Computed values

Compound; Space group; System; Method; Result; experiment
cubic TiIr7; Fm-3m, #225; -1% equibiaxial strain in (001); OFR2; "electronic density of states near the Fermi level (within about 0.2 eV) 0.601 states/eV per atom; strain energy 5.879 meV/atom; average in-plane stress (tensile positive) -6.588 GPa"; -
tetragonal LaSr2Ca3; P4/mmm, #123; -; GGA-PBEsol; "electronic density of states near the Fermi level (within about 0.2 eV) 1.440 states/eV per atom; Voigt–Reuss–Hill shear modulus 7.05 GPa; Hill Young's modulus EH 18.62 GPa; second-order elastic constant C11 29.50 GPa; second-order elastic constant C12 5.77 GPa; second-order elastic constant C13 16.60 GPa"; -
monoclinic AgAl; Pm, #6; -; N12; electronic density of states near the Fermi level (within about 0.2 eV) 0.288 states/eV per atom; -
tetragonal HfSn2; I4/mmm, #139; cell parameters taken from NbSn2; GGA-PBEsol; "electronic density of states near the Fermi level (within about 0.2 eV) 0.802 states/eV per atom; mean magnitude of the group velocity on the Fermi surface 5.235 10⁵ m/s; polarization-averaged intraband plasma energy 6.059 eV; ħω_p,ab 6.111 eV; ωp ∥ c 5.953 eV; direction-averaged ρλ 8.982 10⁻¹⁶ Ω m²"; -
L10 NiFe; P4/mmm, #123; (110) plane strained biaxially by +1.5%, remaining dimensions unchanged; GGA-PBEsol; "electronic density of states near the Fermi level (within about 0.2 eV) 0.641 states/eV per atom; mean magnitude of the group velocity on the Fermi surface 4.492 10⁵ m/s; spin polarization ratio near the Fermi energy -38.33 %; largest atomic spin magnetic moment 2.652 Bohr magnetons; strain energy 6.617 meV/atom; average in-plane stress (tensile positive) 6.479 GPa"; unstrained Fe0.5Ni0.5 (alloy, Fm-3m): ordered moment 2.6 μB (for Fe, neutron diffraction and magnetometry)
MnP-type vanadium monosulfide; -; [001]–[100] shear strain: +1.5%; LDA; "electronic density of states near the Fermi level (within about 0.2 eV) 0.887 states/eV per atom; strain energy 1.490 meV/atom; shearing stress 2.485 GPa"; -
tetragonal CaAu2AlS4; I-42m, #121; -; v2-sregTM; electronic density of states near the Fermi level (within about 0.2 eV) 0.272 states/eV per atom; -
ZrTiNb2N4; Pmmm; -; optB88-vdW; electronic density of states near the Fermi level (within about 0.2 eV) 0.476 states/eV per atom; -
hexagonal SrZnSi; P6_3/mmc, #194; cell parameters taken from BaZnSi; HSE; electronic density of states near the Fermi level (within about 0.2 eV) 0.177 states/eV per atom; -
hexagonal La2GaAl2Ge; P-6m2, #187; +1% equibiaxial strain in (0001); r²SCAN; "electronic density of states near the Fermi level (within about 0.2 eV) 0.406 states/eV per atom; strain energy 2.544 meV/atom; average in-plane stress (tensile positive) 1.715 GPa"; -
γ′-trinickel aluminide; -; +1.2% equibiaxial strain in (110); WC; "electronic density of states near the Fermi level (within about 0.2 eV) 0.951 states/eV per atom; mean magnitude of the group velocity on the Fermi surface 2.303 10⁵ m/s"; -
orthorhombic Co2TaAl3; Cmmm, #65; -; OFR2; electronic density of states near the Fermi level (within about 0.2 eV) 0.678 states/eV per atom; -
tetragonal In2SnPb; I-4m2, #119; +2% strain applied along the [010] axis; r²SCAN; "electronic density of states near the Fermi level (within about 0.2 eV) 0.510 states/eV per atom; applied uniaxial stress (σ > 0 for tension) 0.380 GPa"; -
tetragonal Ni5AlAs; P4/mmm, #123; -; AM05; electronic density of states near the Fermi level (within about 0.2 eV) 0.206 states/eV per atom; -
monoclinic Zn5Se4Te; C2/m, #12; -; r²SCAN; electronic density of states near the Fermi level (within about 0.2 eV) 0.107 states/eV per atom; -
TaNbMoP3; R3; -; TM; electronic density of states near the Fermi level (within about 0.2 eV) 0.415 states/eV per atom; -